DFT results

The fluorine-scandium pair (F_C–Sc_Si) in 4H-SiC (4H polytype, charge +2, on the C site with 4 Si at 1.88 to 1.90 Å and the Si site with 4 C at 1.88 to 1.89 Å) was studied in r²SCAN, where its net Bader charge of one silicon atom located 2.4 Å from the centre of the defect equals 2.78 e, its net Bader charge of one carbon atom located 2.6 Å from the centre of the defect equals -2.61 e, its net Bader charge of one carbon atom located 2.7 Å from the centre of the defect equals -2.59 e, its ⟨q_Bader⟩ over 2 Si atoms at 2.7 Å from the defect centre equals 2.65 e, its net Bader charge of one carbon atom located 2.8 Å from the centre of the defect equals -2.60 e and its net Bader charge of one carbon atom located 2.9 Å from the centre of the defect equals -2.71 e. A surface Si atom (bonded to 3 Si, and to O of the adsorbate; 0.1 Å above the adsorbate-free surface's top heavy atom) beside reacted hexafluoroacetylacetone (enol) (turned into C5H3F6O2 (with H from the slab, on Si)) on H-terminated Si(110) (one H per top-layer Si atom) (coverage 0.80 per nm²) was studied in r2SCAN on r2SCAN+rVV10 geometries (remark: other products may be lower), where its initial-state Bader charge of Si (no core hole) equals 0.68 e and its Bader charge on Si in the core-hole state, including the charge of the hole equals -0.37 e. The nitrogen-nitrogen pair (N_O–N_O) in sinoite (Si2N2O) (charge +2, atom: Si with 4 N at 1.68 to 1.95 Å, 1.9 Å from the defect) was studied in r²SCAN, where its ground-state partial charge on silicon from Bader analysis equals 3.05 e and its Bader charge difference Δq of Si (defective minus pristine crystal) equals -0.08 e. A surface Si atom (bonded to O and 2 Ge, and to O of the adsorbate; 1.2 Å below the adsorbate-free surface's top heavy atom) beside adsorbed atomic O on (OH + H)/Si0.5Ge0.5(100) (Si–OH and Ge–H on each dimer, alternate sides of the row) (coverage 0.82 per nm²) was studied in r2SCAN on r2SCAN+rVV10 geometries (remark: one random arrangement of the alloy; a bond of the surface opens), where its initial-state Bader charge of Si (no core hole) equals 1.90 e and its Bader charge on Si in the core-hole state, including the charge of the hole equals 1.42 e. A surface Si atom (bonded to 3 Co and 2 Si, and to I and Hf of the adsorbate; level with the adsorbate-free surface's top heavy atom; one of 2 alike) beside intact adsorbed HfI4 on clean CoSi2(111) with the surface stacking sequence Si/Co/Si (coverage 0.91 per nm²) was studied in r2SCAN on r2SCAN+rVV10 geometries (remark: at best metastable, as a reacted form is lower), where its initial-state Bader charge of Si (no core hole) equals 0.51 e and its Bader charge on Si in the core-hole state, including the charge of the hole equals -0.44 e. Within r²SCAN, silicon diffusion via vacancies in NbB2 (P6/mmm, no. 191) (on Nb's site, paired with a vacancy of Nb) (remark: a structure wasn't relaxed in its final electronic state) is found to have a Bader charge on Si at the saddle point of 1.03 e, a local magnetic moment on Si in the transition state of 0 μ_B, a saddle-point relaxation volume of 1.3 Å³, a shortest Si-B interatomic distance at the saddle point of 2.12 Å and a shortest Si-Nb interatomic distance at the saddle point of 2.45 Å. The sulfur-silicon pair (S_N–Si_Al) in AlN (charge 0, atom: Si with 3 N at 1.81 to 1.82 Å, 2 Al at 2.41 to 2.42 Å and 1 S at 2.50 Å, part of the defect) was studied in r²SCAN, where its ground-state partial charge on silicon from Bader analysis equals 1.60 e. Si_i migration in TiTaN2 (I41/amd, no. 141) (an ordered alloy) was studied in r²SCAN, where its Bader charge on Si at the saddle point equals 2.82 e, its local magnetic moment on Si in the transition state equals 0 μ_B, its saddle-point relaxation volume equals 19.4 Å³, its shortest Si-N interatomic distance at the saddle point equals 1.69 Å and its shortest Si-Ti interatomic distance at the saddle point equals 2.14 Å. Within r2SCAN on r2SCAN+rVV10 geometries, a Si atom (in H8NSi3; bonded to 2 H and N, and to 4 Cu of the surface) of reacted trisilylamine (split into H8NSi3 (on Cu) and H (on Cu)) on bare Cu(100) surface (coverage 0.99 per nm²) (remark: other products may be lower) is found to have an initial-state Bader charge of Si (no core hole) of 1.80 e, a Bader charge on Si in the core-hole state, including the charge of the hole of 1.01 e and a ΔN_Bader of the adsorbate (core-hole state minus ground state, overestimates charge transfer) of 1.04. Within r2SCAN on r2SCAN+rVV10 geometries, a surface Si atom (bonded to 4 Ni and Si, and to Ga of the adsorbate; 0.2 Å above the adsorbate-free surface's top heavy atom) beside intact adsorbed GaCl3 on bare (010) surface of NiSi (space group Pnma, b < a and b < c) (coverage 0.89 per nm²) (remark: the thin slab distorts; the surface is metastable, as it has a lower form; partly dissociated, with a bond stretched by over 18%; at best metastable, as a reacted form is lower) is found to have an initial-state Bader charge of Si (no core hole) of 0.23 e and a Bader charge on Si in the core-hole state, including the charge of the hole of -0.59 e. Within r2SCAN on r2SCAN+rVV10 geometries, a Si atom (in Cl5Si2; bonded to 2 Cl and Si, and to O of the surface) of the adsorbed product of the step O-H* + Si2Cl6 → O-Si(SiCl3)Cl2* + HCl (SiCl3 = trichlorosilyl) on (111) surface of TiN with a full oxygen overlayer where the next nitrogen layer would lie and hydrogen on every third oxygen atom (coverage 1.08 per nm²) (remark: an idealized termination; the product may have lower forms) is found to have an initial-state Bader charge of Si (no core hole) of 2.42 e, a Bader charge on Si in the core-hole state, including the charge of the hole of 1.63 e and a ΔN_Bader of the adsorbate (core-hole state minus ground state, overestimates charge transfer) of 0.72. Within r2SCAN on r2SCAN+rVV10 geometries, a surface Si atom (bonded to 3 N, and to C of the adsorbate; 0.2 Å below the adsorbate-free surface's top heavy atom) beside intact adsorbed AlEt3 on bare β-Si3N4(0001) (coverage 0.67 per nm²) (remark: the surface is metastable, as it has a lower form; at best metastable, as a reacted form is lower) is found to have an initial-state Bader charge of Si (no core hole) of 2.99 e and a Bader charge on Si in the core-hole state, including the charge of the hole of 2.70 e. A Si atom (bonded to 2 H and 2 Cl, and to O of the surface) of intact adsorbed SiH2Cl2 on (0001)-oriented wurtzite-phase ZnO, surface-hydroxylated to 5.6 bridging OH groups/nm² (coverage 0.92 per nm²) was studied in r2SCAN on r2SCAN+rVV10 geometries (remark: the slab has an unscreened polarization field; at best metastable, as a reacted form is lower; a bond of the surface opens), where its initial-state Bader charge of Si (no core hole) equals 2.80 e, its Bader charge on Si in the core-hole state, including the charge of the hole equals 2.10 e and its ΔN_Bader of the adsorbate (core-hole state minus ground state, overestimates charge transfer) equals 0.32. A Si atom (bonded to 4 O) of intact adsorbed Si(OEt)4 on bare Al(111) surface (coverage 0.91 per nm²) was studied in r2SCAN on r2SCAN+rVV10 geometries (remark: the hole is probably overscreened in this small cell), where its Bader charge on Si in the core-hole state, including the charge of the hole equals 3.34 e and its ΔN_Bader of the adsorbate (core-hole state minus ground state, overestimates charge transfer) equals 0.41. Silicon diffusion via vacancies in HfB2 (P6/mmm, no. 191) (on Hf's site, paired with a vacancy of Hf) was studied in r²SCAN, where its Q_Bader(Si), lowest-energy state equals 1.43 e, its Si magnetic moment in the lowest-energy configuration equals 0 μ_B, its defect relaxation volume in the ground state equals -2.5 Å³ and its d_min(Si-B) in the lowest-energy configuration equals 2.01 Å. Within r2SCAN on r2SCAN+rVV10 geometries, a Si atom (bonded to 2 H and 2 I, and to 2 O of the surface) of intact adsorbed SiH2I2 on hydroxylated monoclinic ZrO2(-111), with 4.5 bridging OH per nm² (coverage 0.75 per nm²) (remark: at best metastable, as a reacted form is lower; a bond of the surface opens) is found to have an initial-state Bader charge of Si (no core hole) of 2.65 e, a Bader charge on Si in the core-hole state, including the charge of the hole of 1.91 e and a ΔN_Bader of the adsorbate (core-hole state minus ground state, overestimates charge transfer) of 0.39. Within r2SCAN on r2SCAN+rVV10 geometries, a Si atom (bonded to 2 H and 2 Cl, and to N of the surface) of intact adsorbed SiH2Cl2 on distorted form of the adsorbate-free c-TaN(100) surface (coverage 0.65 per nm²) (remark: the thin slab distorts; the surface is metastable, as it has a lower form; at best metastable, as a reacted form is lower) is found to have an initial-state Bader charge of Si (no core hole) of 2.71 e, a Bader charge on Si in the core-hole state, including the charge of the hole of 1.94 e and a ΔN_Bader of the adsorbate (core-hole state minus ground state, overestimates charge transfer) of 0.79. Within r2SCAN on r2SCAN+rVV10 geometries, a Si atom (bonded to 4 F) of intact adsorbed SiF4 on fluorinated m-HfO2(-111) at a coverage of 18.3 F atoms nm⁻² (coverage 0.76 per nm²) (remark: the surface is metastable, as it has a lower form) is found to have an initial-state Bader charge of Si (no core hole) of 3.27 e, a Bader charge on Si in the core-hole state, including the charge of the hole of 3.64 e and a ΔN_Bader of the adsorbate (core-hole state minus ground state, overestimates charge transfer) of 0.05. Within r²SCAN, the gallium-silicon pair (Ga_Al–Si_Al) in α-Al2O3 (R-3c, no. 167) (charge -1, atom: Si with 6 O at 1.79 to 1.86 Å, part of the defect) is found to have a ground-state partial charge on silicon from Bader analysis of 3.24 e.